Simulation summary

Calculations on BaSrTh2O6 (barium strontium thorium oxide) [P2_1/m, no. 11] with DFT (r2SCAN) yield a formation energy of -3.62 eV atom⁻¹.
With DFT (r2SCAN), we obtain for Mn7Pd6Ge5 (manganese palladium germanide) [P-62m, no. 189] a formation energy of -0.37 eV atom⁻¹.
Calculations on LiPdF3 (lithium palladium fluoride) [R3c, no. 161] with DFT (r2SCAN) yield a calculated direct gap Eg^dir of 2.17 eV.
With hybrid DFT (HSE06), we obtain for RbPaF6 (rubidium protactinium fluoride) [Cmme, no. 67] a calculated energy gap of 6.46 eV.